Calculated properties

Calculations on Zn-precovered Mo(110) (14.3 Zn per nm²) with adsorbed MoO2F2 (1.12 nm² cell) with RPBE//rev-vdW-DF2 (remark: the same calculation in rev-vdW-DF2 missed its lab check on clean surfaces) yield an adsorbate binding energy (negative = attractive) of 0.04 eV. With r2SCAN+rVV10, we obtain for CoCp2 adsorbed on bare monoclinic HfO2(001) (coverage 0.95 per nm², intact) (remark: not checked against measurements; partly dissociated, with a bond stretched by over 18%; the surface is metastable, as it has a lower form; a bond of the surface opens) an electronic adsorption energy ΔE_ads, exothermic negative of -1.18 eV. With RPBE//rev-vdW-DF2, we obtain for SiCl4 adsorbed on Co/Si-terminated CoSi(100) precovered with 20.5 Co per nm² (1.17 nm² cell) (remark: the same calculation in rev-vdW-DF2 missed its lab check on clean surfaces) an adsorbate binding energy (negative = attractive) of 0.45 eV and a ΔE_ads relative to the clean surface (positive = weaker adsorption) of 0.19 eV. With rev-vdW-DF2//r2SCAN+rVV10, we obtain for HBr adsorbed on AlN(0001) with OH on 3/4 of the top Al atoms and H2O on the remaining 1/4 (coverage 1.00 per nm², intact) (remark: not checked against measurements; the slab has an unscreened polarization field; the surface is metastable, as it has a lower form; at best metastable, as a reacted form is lower in r2SCAN+rVV10) an electronic adsorption energy ΔE_ads, exothermic negative of -0.21 eV.